Antisite disorder in titanium monosilicide (TiSi) (space group Pnma) (long-range order parameter S = 0.90, with 1 fully ordered and 0 fully disordered, static lattice, directionally averaged) was studied in PBEsol + Kubo-Greenwood (remark: not checked against measurements; may be somewhat high, as the method gives the perfect crystal a resistivity too; the host has few or slow carriers, so it may be off severalfold; run without spin, though such a defect may be magnetic), where its residual resistivity equals 167 μΩ cm.

Randomly placed interstitial N atoms in RuAl (space group Pm-3m) (6.1 per 100 lattice sites, atoms at rest, averaged over directions) was studied in r2SCAN + Kubo-Greenwood on PBEsol geometries (remark: not checked against measurements), where its residual resistivity equals 28.1 μΩ cm and its residual resistivity per defect concentration equals 4.6 μΩ cm per % of sites.

Within r2SCAN + Kubo-Greenwood on PBEsol geometries, randomly placed S atoms on C sites in tantalum carbide (TaC) (space group Fm-3m) (c = 12.0/100 per lattice site, or 24% relative to C sites only, static ions, directional average) (remark: not checked against measurements) is found to have a residual resistivity of 99.7 μΩ cm and a residual resistivity per defect concentration of 8.3 μΩ cm per % of sites.

Randomly placed Zr vacancies in zirconium disilicide (ZrSi$_2$) (space group Cmcm) (c = 2.9/100 per lattice site, or 9% relative to Zr sites only, static ions, directional average) was studied in r2SCAN + Kubo-Greenwood on PBEsol geometries (remark: not checked against measurements), where its residual resistivity equals 122 μΩ cm and its residual resistivity per defect concentration equals 41 μΩ cm per % of sites.